## tantalum (Ta) (Im-3m), uniaxial tension along [111] superimposed on a constant hydrostatic pressure of 8 GPa, other stress components relaxed, stress and strain relative to the hydrostatic state
DFT (r2SCAN) results
remark: past the first instability in r2SCAN
spacing of the Ta-Ta neighbours stretched most by the load at 22.5% strain in tension: 3.461 Å
spacing of the Ta-Ta neighbours stretched most by the load at 25% strain in tension: 3.532 Å
spacing of the Ta-Ta neighbours stretched most by the load at 27.5% strain in tension: 3.602 Å
spacing of the Ta-Ta neighbours stretched most by the load at 30% strain in tension: 3.673 Å
spacing of the Ta-Ta neighbours stretched most by the load at 32.5% strain in tension: 3.743 Å
spacing of the Ta-Ta neighbours stretched most by the load at 35% strain in tension: 3.814 Å